First-principles data

pristine TiN (100) facet, C atom (bonded to 3 H and Si; one of 2 alike) of intact adsorbed SiMe2Cl2, θ = 0.86 nm⁻² by r2SCAN ΔSCF on r2SCAN+rVV10 geometries (remark: its lab check passed, but had no case like this; partly dissociated, with a bond stretched by over 18%; at best metastable, as a reacted form is lower) -> C 1s binding energy (referenced to the Fermi level, calibrated to one measured line) 285.08 eV
dehydrated amorphous SiO₂ with strained, exposed Si sites and 1.4 free OH/nm², C atom (bonded to 3 H and C; one of 3 alike) of intact adsorbed (3-aminopropyl)triethoxysilane, θ = 0.69 nm⁻² by HSE06 ΔSCF on r2SCAN+rVV10 geometries (remark: its lab check passed, but had no case like this; one small patch, and a learned potential made the glass; the surface is metastable, as it has a lower form) -> C 1s core ionization energy (relative to the vacuum level of the surface with no adsorbate, calibrated using one experimental peak) 290.98 eV